Mn segregated at the Σ3 (112)[1-10] symmetric tilt grain boundary in fcc Ir (solute coverage of one atom per 0.72 nm²) was studied in DFT-PBEsol (remark: the same calculation in r2SCAN missed its lab check), where its E_seg,min (from a bulk Ir substitutional site, negative if bound) equals -0.02 eV.

Th segregant at the O-terminated Ir(111)/SiO2(0001) coincidence interface (SiO2 as α-quartz) (energetically preferred interstitial site, solute coverage of one atom per 0.83 nm², surface unit cells matched 13:4, relative rotation 13.9°, -0.4% and -0.4% strain on SiO2) was studied in DFT-r2SCAN (remark: not checked against measurements; an idealized interface, with no sites tried inside the SiO2; the partner has distorted), where its energy of the segregated solute minus that of the solute on a substitutional site in bulk Ir equals -7.64 eV.

Within DFT-PBEsol, F segregant at the Ti-terminated Ir(111)/TiN(111) coincidence interface (one impurity atom per 1.02 nm², near-coincidence match of 16:13 surface cells, in-plane rotation 13.9°, misfit accommodated by straining TiN 0.8% and 0.8%) (remark: not checked against measurements; an idealized interface, with no sites tried inside the TiN) is found to have an E_seg,min (from a bulk Ir substitutional site, negative if bound) of -2.95 eV.

Si at the coincidence interface of Ir(111) with Si-terminated 3C-SiC(111) (substitution at the most compressed Ir site, coverage one solute per 0.77 nm², 4 and 3 surface cells matched, relative rotation 30°, SiC strained 1.9% and 1.9%) was studied in DFT-r2SCAN (remark: not checked against measurements; an idealized interface, with no sites tried inside the SiC), where its energy of the segregated solute minus that of the solute on a substitutional site in bulk Ir equals -0.08 eV.